*Ta(NH)Cl4 + *H → *Ta(NH)Cl3 + *HCl step over N-terminated ε-phase TaN(10-11) by harmonic transition-state theory on r2SCAN+rVV10//rev-vdW-DF2 (remark: the same calculation in rev-vdW-DF2 missed its lab check on barriers; a bond is so stretched that an adsorbate may be little more than its pieces; the barrier may be far too high, as the path may not begin at the reactant's lowest pose; only an estimate, as no saddle converged; a reactant or product has no intact minimum) => log10 of the forward rate coefficient in s⁻¹ per surface site at 200 °C, for unit coverages of the reactants -14.1, log10 of the forward rate coefficient in s⁻¹ per surface site at 300 °C, for unit coverages of the reactants -9.4, log10 of the forward rate coefficient in s⁻¹ per surface site at 400 °C, for unit coverages of the reactants -6.0
cyclo[C(CHCH2)CCHCHCH]_ad + O_ad → cyclo[C(CHCH2)CCCHCH]_ad + OH_ad on the (10-15) surface of Ru by harmonic transition-state theory on optB88-vdW//rev-vdW-DF2 (remark: the same calculation in rev-vdW-DF2 missed its lab check on barriers; the barrier may be too low, as DFT didn't follow the whole path) => log10 of the forward rate coefficient in s⁻¹ per surface site at 200 °C, for unit coverages of the reactants -4.3, log10 of the forward rate coefficient in s⁻¹ per surface site at 300 °C, for unit coverages of the reactants -1.3, log10 of the forward rate coefficient in s⁻¹ per surface site at 400 °C, for unit coverages of the reactants 0.9, log10 of the reverse rate coefficient in s⁻¹ per surface site at 300 °C, for unit coverages of the reacting species 1.2
Ti(CH3)2* → Ti(CH3)* + CH3* on the Si-terminated C49-TiSi2(021) surface (a < c < b) by harmonic transition-state theory on RPBE//rev-vdW-DF2 (remark: a bond is so stretched that an adsorbate may be little more than its pieces; the path may not begin at the reactant's pose; DFT didn't follow the whole path) => decadic logarithm of the forward rate coefficient in s⁻¹ at 200 °C 11.5, decadic logarithm of the forward rate coefficient in s⁻¹ at 300 °C 11.8, decadic logarithm of the forward rate coefficient in s⁻¹ at 400 °C 12.0
reaction CH2NC(CH3)NC* + O* → CHNC(CH3)NC* + OH* on the Ni(111) surface by harmonic transition-state theory on optB88-vdW//rev-vdW-DF2 (remark: the same calculation in rev-vdW-DF2 missed its lab check on barriers) => log10 of the forward rate coefficient in s⁻¹ per surface site at 200 °C, for unit coverages of the reactants 0.8, log10 of the forward rate coefficient in s⁻¹ per surface site at 300 °C, for unit coverages of the reactants 3.0, log10 of the forward rate coefficient in s⁻¹ per surface site at 400 °C, for unit coverages of the reactants 4.5, log10 of the reverse rate coefficient in s⁻¹ per surface site at 300 °C, for unit coverages of the reacting species 3.7
reaction RhO(MeCp)* → RhO* + (MeCp)* on Rh(111) by harmonic transition-state theory on RPBE//rev-vdW-DF2 (remark: close to its periodic image, so may depend on the cell's size; DFT didn't follow the whole path) => decadic logarithm of the forward rate coefficient in s⁻¹ at 200 °C -2.7, decadic logarithm of the forward rate coefficient in s⁻¹ at 300 °C -0.2, decadic logarithm of the forward rate coefficient in s⁻¹ at 400 °C 1.6, log10 of the reverse rate coefficient in s⁻¹ per surface site at 300 °C, for unit coverages of the reacting species 6.9
the reaction CH2NH* → CH2N* + H* on Si-terminated MnP-type RhSi(011) (axes b < a < c) by harmonic transition-state theory on RPBE//rev-vdW-DF2 => decadic logarithm of the forward rate coefficient in s⁻¹ at 200 °C 6.6, decadic logarithm of the forward rate coefficient in s⁻¹ at 300 °C 8.0, decadic logarithm of the forward rate coefficient in s⁻¹ at 400 °C 9.0, log10 of the reverse rate coefficient in s⁻¹ per surface site at 300 °C, for unit coverages of the reacting species 6.4, base-10 logarithm of the reactive sticking coefficient at 300 °C -3.5
the reaction SiH2N(CH3)2* → SiHN(CH3)2* + H* on Ni/Si-terminated NiSi(111) by harmonic transition-state theory on rev-vdW-DF2 (remark: this method missed its lab check on barriers; the surface itself rearranges) => decadic logarithm of the forward rate coefficient in s⁻¹ at 200 °C 6.2, decadic logarithm of the forward rate coefficient in s⁻¹ at 300 °C 7.3, decadic logarithm of the forward rate coefficient in s⁻¹ at 400 °C 8.1, log10 of the reverse rate coefficient in s⁻¹ per surface site at 300 °C, for unit coverages of the reacting species 3.4
reaction CH2CH(CH2)O* + O* → CH2CH(CH)O* + OH* on the Mo(111) surface by harmonic transition-state theory on RPBE//rev-vdW-DF2 => log10 of the forward rate coefficient in s⁻¹ per surface site at 200 °C, for unit coverages of the reactants 1.3, log10 of the forward rate coefficient in s⁻¹ per surface site at 300 °C, for unit coverages of the reactants 3.3, log10 of the forward rate coefficient in s⁻¹ per surface site at 400 °C, for unit coverages of the reactants 4.8, log10 of the reverse rate coefficient in s⁻¹ per surface site at 300 °C, for unit coverages of the reacting species 6.9
surface decomposition of CH3OH* to CH3O* + H* on the Si termination of tetragonal-phase MoSi2(112) by harmonic transition-state theory on RPBE//rev-vdW-DF2 => decadic logarithm of the forward rate coefficient in s⁻¹ at 200 °C 9.0, decadic logarithm of the forward rate coefficient in s⁻¹ at 300 °C 9.7, decadic logarithm of the forward rate coefficient in s⁻¹ at 400 °C 10.1, log10 of the reverse rate coefficient in s⁻¹ per surface site at 300 °C, for unit coverages of the reacting species -2.9, base-10 logarithm of the reactive sticking coefficient at 300 °C -5.3
bond scission of adsorbed CH3CH2CH2C that gives CH3CH2CHC* and H* on iridium (111) by harmonic transition-state theory on optB88-vdW//rev-vdW-DF2 (remark: the same calculation in rev-vdW-DF2 missed its lab check on barriers) => decadic logarithm of the forward rate coefficient in s⁻¹ at 200 °C 5.3, decadic logarithm of the forward rate coefficient in s⁻¹ at 300 °C 6.6, decadic logarithm of the forward rate coefficient in s⁻¹ at 400 °C 7.5, log10 of the reverse rate coefficient in s⁻¹ per surface site at 300 °C, for unit coverages of the reacting species 6.4
reaction Al(hfac)I2* → AlI2* + hfac* on Al-terminated θ-CuAl2(001), hfac: hexafluoroacetylacetonate by harmonic transition-state theory on rev-vdW-DF2 (remark: this method missed its lab check on barriers; an adsorbate has partly split) => decadic logarithm of the forward rate coefficient in s⁻¹ at 200 °C 5.6, decadic logarithm of the forward rate coefficient in s⁻¹ at 300 °C 6.9, decadic logarithm of the forward rate coefficient in s⁻¹ at 400 °C 7.8
Ti(NH)Cl2* → TiCl2* + NH* on N/Ti-terminated TiN(100) by harmonic transition-state theory on rev-vdW-DF2 (remark: this method missed its lab check on barriers; the barrier may be too low, as DFT didn't follow the whole path) => decadic logarithm of the forward rate coefficient in s⁻¹ at 200 °C -15.2, decadic logarithm of the forward rate coefficient in s⁻¹ at 300 °C -10.4, decadic logarithm of the forward rate coefficient in s⁻¹ at 400 °C -7.0, log10 of the reverse rate coefficient in s⁻¹ per surface site at 300 °C, for unit coverages of the reacting species 6.4